{"formula": "Sc2HfAl6", "sg": "P6/mmm", "xc": "r2SCAN", "states at Fermi level with spin-orbit coupling [per eV per atom]": 0.30, "cohesive energy with spin-orbit coupling [eV/atom]": 4.43}
{"formula": "IrYb", "sg": "Pm-3m, No. 221", "xc": "r2SCAN", "states at Fermi level with spin-orbit coupling [per eV per atom]": 4.16}
{"formula": "Pd₅HfSc₂", "sg": "Pbam, No. 55", "xc": "r2SCAN", "states at Fermi level with spin-orbit coupling [per eV per atom]": 0.54}
{"formula": "Rh₃InTe₅", "sg": "P2/m, No. 10", "xc": "r2SCAN", "states at Fermi level with spin-orbit coupling [per eV per atom]": 0.40}
{"formula": "Ni5IrSe12", "sg": "C2/m", "xc": "r2SCAN+rVV10", "states at Fermi level with spin-orbit coupling [per eV per atom]": 0.25}
{"formula": "Hf2TiNi4As4", "sg": "Pm", "xc": "r2SCAN", "states at Fermi level with spin-orbit coupling [per eV per atom]": 0.19}
{"formula": "Zn₃PtCa₄", "sg": "Pmm2, No. 25", "xc": "r2SCAN", "states at Fermi level with spin-orbit coupling [per eV per atom]": 0.67, "cohesive energy with spin-orbit coupling [eV/atom]": 2.70}
{"formula": "Zn₂Ni₃Ta", "sg": "P4/mmm, No. 123", "xc": "r2SCAN", "states at Fermi level with spin-orbit coupling [per eV per atom]": 0.52, "cohesive energy with spin-orbit coupling [eV/atom]": 4.26}